First-principles data

Compound; System; Theory; Remark; Ec^nl contribution to E_ads [eV]
adsorbed PCl3 on the distorted bare c-TaN(100) surface; coverage 0.65 per nm², reacted: split into P (on N and Ta) and 3 × Cl (on Ta), 3 P-Cl bonds opened; r2SCAN+rVV10; "the thin slab distorts; the surface is metastable, as it has a lower form"; -0.52